r2SCAN run on Sr5Al3F19 (space group No. 87) finished: aluminum 3p occupation number per atom = 0.5, Al 3p-band center vs. VBM (occupied states) = -3.07 eV, fluorine 2p occupation number per atom = 5.7, F 2p-band center vs. VBM (occupied states) = -1.62 eV
r2SCAN run on Ag2HP3O9 (space group No. 2) finished: oxygen 2p occupation number per atom = 4.9, O 2p-band center vs. VBM (occupied states) = -4.34 eV
r2SCAN+rVV10 run on MnPtTe4 (space group No. 12) finished: manganese 3d occupation number per atom = 5.5, DOS-weighted average of E − EF over occupied Mn 3d states = -3.46 eV, platinum 5d occupation number per atom = 8.9, DOS-weighted average of E − EF over occupied Pt 5d states = -4.19 eV, tellurium 5s occupation number per atom = 1.9, DOS-weighted average of E − EF over occupied Te 5s states = -11.68 eV
r2SCAN+rVV10 run on HgSnCl4 (space group C2/c) finished: mercury 5d occupation number per atom = 9.9, Hg 5d-band center vs. VBM (occupied states) = -6.03 eV, tin 5s occupation number per atom = 1.9, Sn 5s-band center vs. VBM (occupied states) = -4.20 eV, tin 5p occupation number per atom = 1.4, chlorine 3p occupation number per atom = 5.5
r2SCAN run on Ba3PuRe2N8 (space group P-3m1) finished: barium 5p occupation number per atom = 5.9, Ba 5p-band center vs. VBM (occupied states) = -12.23 eV, plutonium 6d occupation number per atom = 1.7, Pu 6d-band center vs. VBM (occupied states) = -3.43 eV, plutonium 5f occupation number per atom = 4.9, Pu 5f-band center vs. VBM (occupied states) = -1.22 eV
r2SCAN run on Pt2Ag2B (space group No. 127) finished: platinum 5d occupation number per atom = 8.9, DOS-weighted average of E − EF over occupied Pt 5d states = -3.95 eV, silver 4d occupation number per atom = 9.9, DOS-weighted average of E − EF over occupied Ag 4d states = -4.52 eV, boron 2p occupation number per atom = 2.5, DOS-weighted average of E − EF over occupied B 2p states = -4.97 eV
r2SCAN run on Ti3MoPt (space group No. 63) finished: titanium 3d occupation number per atom = 2.9, DOS-weighted average of E − EF over occupied Ti 3d states = -1.56 eV, molybdenum 4d occupation number per atom = 5.7, DOS-weighted average of E − EF over occupied Mo 4d states = -1.63 eV, platinum 5d occupation number per atom = 8.8, DOS-weighted average of E − EF over occupied Pt 5d states = -4.51 eV
r2SCAN run on Y3Ru2Ge4 (space group No. 12) finished: yttrium 4d occupation number per atom = 2.1, DOS-weighted average of E − EF over occupied Y 4d states = -2.53 eV, ruthenium 4d occupation number per atom = 7.5, DOS-weighted average of E − EF over occupied Ru 4d states = -2.42 eV, germanium 4s occupation number per atom = 1.3, DOS-weighted average of E − EF over occupied Ge 4s states = -8.99 eV
r2SCAN run on PbZrO3 (space group No. 62) finished: oxygen 2p occupation number per atom = 4.9, O 2p-band center vs. VBM (occupied states) = -2.37 eV
r2SCAN run on Ta2Ru3Ge2 (space group No. 160) finished: tantalum 5d occupation number per atom = 3.7, Ta 5d-band center vs. VBM (occupied states) = -3.06 eV, ruthenium 4d occupation number per atom = 7.4, Ru 4d-band center vs. VBM (occupied states) = -2.94 eV, germanium 4s occupation number per atom = 1.3, Ge 4s-band center vs. VBM (occupied states) = -9.61 eV
r2SCAN run on Ca2Pt2InGa3 (space group No. 8) finished: gallium 4s occupation number per atom = 1.3, DOS-weighted average of E − EF over occupied Ga 4s states = -6.42 eV, gallium 4p occupation number per atom = 2.4, DOS-weighted average of E − EF over occupied Ga 4p states = -3.01 eV
r2SCAN run on LaAcRh4 (space group No. 216) finished: lanthanum 5d occupation number per atom = 2.2, DOS-weighted average of E − EF over occupied La 5d states = -2.65 eV, lanthanum 4f occupation number per atom = 0.2, DOS-weighted average of E − EF over occupied La 4f states = -1.75 eV, actinium 6d occupation number per atom = 2.2, DOS-weighted average of E − EF over occupied Ac 6d states = -2.65 eV
r2SCAN run on Ti3CoN (space group Cmcm) finished: titanium 3d occupation number per atom = 2.8, DOS-weighted average of E − EF over occupied Ti 3d states = -2.05 eV, cobalt 3d occupation number per atom = 7.8, DOS-weighted average of E − EF over occupied Co 3d states = -2.20 eV, nitrogen 2p occupation number per atom = 4.2, DOS-weighted average of E − EF over occupied N 2p states = -5.16 eV
r2SCAN run on Mn2GeTe2F2 (space group No. 115) finished: tellurium 5s occupation number per atom = 1.8, Te 5s-band center vs. VBM (occupied states) = -11.58 eV, tellurium 5p occupation number per atom = 4.5, Te 5p-band center vs. VBM (occupied states) = -3.03 eV, fluorine 2p occupation number per atom = 5.7, F 2p-band center vs. VBM (occupied states) = -7.07 eV
r2SCAN+U run on Bi2InCrO6 (space group P21/c) finished: indium 5p occupation number per atom = 0.7, In 5p-band center vs. VBM (occupied states) = -4.81 eV, chromium 3d occupation number per atom = 4.1, Cr 3d-band center vs. VBM (occupied states) = -2.44 eV, oxygen 2p occupation number per atom = 5.0, O 2p-band center vs. VBM (occupied states) = -3.34 eV
r2SCAN run on TiAuZnAl (space group Pmmm) finished: titanium 3d occupation number per atom = 3.1, DOS-weighted average of E − EF over occupied Ti 3d states = -1.47 eV, gold 5d occupation number per atom = 9.6, DOS-weighted average of E − EF over occupied Au 5d states = -5.38 eV, zinc 3d occupation number per atom = 9.9, DOS-weighted average of E − EF over occupied Zn 3d states = -7.39 eV
r2SCAN run on Ag4OF2 (space group No. 139) finished: silver 4d occupation number per atom = 9.8, DOS-weighted average of E − EF over occupied Ag 4d states = -2.92 eV, oxygen 2p occupation number per atom = 5.1, DOS-weighted average of E − EF over occupied O 2p states = -4.49 eV, fluorine 2p occupation number per atom = 5.7, DOS-weighted average of E − EF over occupied F 2p states = -4.39 eV
r2SCAN+rVV10 run on La2LuSe3 (space group No. 164) finished: lanthanum 5d occupation number per atom = 2.2, lanthanum 4f occupation number per atom = 0.2, DOS-weighted average of E − EF over occupied La 4f states = -2.18 eV, lutetium 5d occupation number per atom = 2.1, lutetium 4f occupation number per atom = 14, DOS-weighted average of E − EF over occupied Lu 4f states = -6.43 eV
r2SCAN run on Y2AlS (space group Cmcm) finished: yttrium 4d occupation number per atom = 2.1, DOS-weighted average of E − EF over occupied Y 4d states = -2.54 eV, aluminum 3p occupation number per atom = 2.4, DOS-weighted average of E − EF over occupied Al 3p states = -1.96 eV, sulfur 3p occupation number per atom = 4.7, DOS-weighted average of E − EF over occupied S 3p states = -5.13 eV
r2SCAN run on Mo2Rh3Ir3 (space group Amm2) finished: molybdenum 4d occupation number per atom = 5.1, DOS-weighted average of E − EF over occupied Mo 4d states = -3.56 eV, rhodium 4d occupation number per atom = 8.2, DOS-weighted average of E − EF over occupied Rh 4d states = -3.49 eV, iridium 5d occupation number per atom = 7.8, DOS-weighted average of E − EF over occupied Ir 5d states = -4.01 eV
r2SCAN run on Ba3ZrTi2O9 (space group P-3m1) finished: barium 5p occupation number per atom = 5.9, Ba 5p-band center vs. VBM (occupied states) = -10.24 eV, zirconium 4d occupation number per atom = 1.9, Zr 4d-band center vs. VBM (occupied states) = -2.96 eV, titanium 3d occupation number per atom = 2.0, Ti 3d-band center vs. VBM (occupied states) = -2.88 eV
r2SCAN+rVV10 run on Ba2GdAlSe5 (space group No. 2) finished: barium 5p occupation number per atom = 6.0, Ba 5p-band center vs. VBM (occupied states) = -12.27 eV, gadolinium 5d occupation number per atom = 1.8, gadolinium 4f occupation number per atom = 7.1, Gd 4f-band center vs. VBM (occupied states) = -4.40 eV, aluminum 3p occupation number per atom = 1.8
r2SCAN run on Ba2Mg12Al7 (space group P-3) finished: barium 5p occupation number per atom = 6.0, DOS-weighted average of E − EF over occupied Ba 5p states = -13.65 eV, aluminum 3p occupation number per atom = 3.5, DOS-weighted average of E − EF over occupied Al 3p states = -1.76 eV
r2SCAN run on Ru2PdGa4 (space group No. 139) finished: ruthenium 4d occupation number per atom = 7.5, DOS-weighted average of E − EF over occupied Ru 4d states = -2.54 eV, palladium 4d occupation number per atom = 9.3, DOS-weighted average of E − EF over occupied Pd 4d states = -4.24 eV, gallium 4s occupation number per atom = 1.0, DOS-weighted average of E − EF over occupied Ga 4s states = -7.63 eV
r2SCAN run on Au3Sb2 (space group No. 164) finished: gold 5d occupation number per atom = 9.7, DOS-weighted average of E − EF over occupied Au 5d states = -4.62 eV, antimony 5s occupation number per atom = 1.9, DOS-weighted average of E − EF over occupied Sb 5s states = -9.33 eV, antimony 5p occupation number per atom = 3.4, DOS-weighted average of E − EF over occupied Sb 5p states = -3.64 eV
r2SCAN run on LaYSc (space group P3m1) finished: lanthanum 5d occupation number per atom = 2.6, DOS-weighted average of E − EF over occupied La 5d states = -1.05 eV, lanthanum 4f occupation number per atom = 0.1, DOS-weighted average of E − EF over occupied La 4f states = -0.56 eV, yttrium 4d occupation number per atom = 2.1, DOS-weighted average of E − EF over occupied Y 4d states = -0.86 eV
r2SCAN+rVV10 run on BiPd2F8 (space group C2/m) finished: bismuth 6s occupation number per atom = 1.8, DOS-weighted average of E − EF over occupied Bi 6s states = -8.91 eV, bismuth 6p occupation number per atom = 0.9, DOS-weighted average of E − EF over occupied Bi 6p states = -6.23 eV, palladium 4d occupation number per atom = 8.2, DOS-weighted average of E − EF over occupied Pd 4d states = -2.65 eV
r2SCAN run on Ca8Ga2Ge (space group No. 12) finished: gallium 4s occupation number per atom = 1.6, DOS-weighted average of E − EF over occupied Ga 4s states = -5.96 eV, gallium 4p occupation number per atom = 3.8, DOS-weighted average of E − EF over occupied Ga 4p states = -1.29 eV, germanium 4s occupation number per atom = 1.7, DOS-weighted average of E − EF over occupied Ge 4s states = -8.22 eV
r2SCAN run on Y2PdSi (space group No. 38) finished: yttrium 4d occupation number per atom = 1.9, DOS-weighted average of E − EF over occupied Y 4d states = -2.00 eV, palladium 4d occupation number per atom = 9.2, DOS-weighted average of E − EF over occupied Pd 4d states = -3.46 eV, silicon 3p occupation number per atom = 3.2, DOS-weighted average of E − EF over occupied Si 3p states = -2.12 eV
r2SCAN+rVV10 run on SrP15 (space group No. 2) finished: phosphorus 3p occupation number per atom = 3.4, DOS-weighted average of E − EF over occupied P 3p states = -5.27 eV
r2SCAN run on LaGe (space group Pnma) finished: lanthanum 5d occupation number per atom = 2.2, DOS-weighted average of E − EF over occupied La 5d states = -1.87 eV, lanthanum 4f occupation number per atom = 0.1, DOS-weighted average of E − EF over occupied La 4f states = -1.57 eV, germanium 4s occupation number per atom = 1.3, DOS-weighted average of E − EF over occupied Ge 4s states = -8.35 eV
r2SCAN run on CrGeON (space group P4/mmm) finished: oxygen 2p occupation number per atom = 5.0, DOS-weighted average of E − EF over occupied O 2p states = -6.55 eV, nitrogen 2p occupation number per atom = 4.2, DOS-weighted average of E − EF over occupied N 2p states = -5.30 eV